C<sub>9</sub>H<sub>6</sub>AuClN<sub>3</sub>PS<sub>3</sub> [P-1, #2] | r2SCAN + spin-orbit coupling | valence spin splitting 0.00 meV | valence spin splitting coefficient α 0.00 eV Å | conduction spin splitting 0.00 meV | conduction spin splitting coefficient α 0.00 eV Å
Ti2V4C3S3 [C2/c] | DFT-r2SCAN | resistivity times mean free path along worst axis 56.5 ×10⁻¹⁶ Ω m²
Ho<sub>2</sub>Co<sub>2</sub>Al [Immm, #71] | DFT-r2SCAN | bulk modulus 88 GPa
Ag2CuMnO4 [P2/m] | r2SCAN+U | electron effective mass 0.59 m_e